First-principles data

A missing gallium atom in 3C-gallium phosphide (spin-polarized, total moment 2 μB at charge state -1 and 1 μB at charge state -2) was studied in r2SCAN meta-GGA (remark: such values missed their lab check), where its full width at half maximum of the emission band at 0 K for hole capture at charge -2 equals 0.12 eV. Within r2SCAN meta-GGA, a defect pair of carbon at the silicon position and a missing nitrogen atom in β-silicon nitride (space group P63/m) (on N bonded to 3 Si at 1.74 Å on average, magnetization 0 μB per cell at charge -1 and 1 μB per cell at charge -2, not the lowest-energy form at charge -1) (remark: such values missed their lab check) is found to have an emission FWHM at 0 K for electron capture in charge state -1 of 0.62 eV and a full width at half maximum of the emission band at 0 K for hole capture at charge -2 of 0.61 eV.